{"compound": "vapor-phase NH₃ addition to VOCl₃ producing V(NH₂)(OH)Cl₃", "method": "r2SCAN-D4//ωB97X-D3(BJ)", "remark": "not checked against measurements", "enthalpy barrier at 298 K with respect to the free reactants on the singlet potential energy surface [kJ mol⁻¹]": 147.5}
{"compound": "gas-phase reaction of TaF₅ with CH₃CH(CH₃)OH to form Ta(CH₃CH(CH₃)O)F₄ by proton transfer and HF elimination", "method": "r2SCAN-D4//ωB97X-D3(BJ)", "remark": "the same calculation in ωB97M-V missed its lab check on activation energies; the saddle lies below the separated products", "enthalpy barrier at 298 K with respect to the free reactants on the singlet potential energy surface [kJ mol⁻¹]": -23.0}
{"compound": "gas-phase reaction Ag(OEt) → AgH + MeCHO", "method": "CCSD(T)//PBE0-D3(BJ)", "remark": "not checked against measurements", "ΔH^‡(298 K), single step [kJ mol⁻¹]": 111.4}
{"compound": "gas-phase reaction Al(CH3)Cl2 → AlCl + CH3Cl", "method": "PBE0-D3(BJ)", "remark": "the same calculation in ωB97M-V missed its lab check on main-group barriers", "ΔH‡_298 (single step) [kJ mol⁻¹]": 417.5, "entropy of activation at 298 K and 1 bar for a single step [J/(mol K)]": 16}